gas-phase DI channel e⁻ + CF₃CH=CF₂ → 2e⁻ + CF₃CCF₂ + H⁺, parent molecule: 1,1,3,3,3-pentafluoropropene; CCSD(T)//ωB97X-D3(BJ); thermodynamic threshold energy at 0 K: 18.67 eV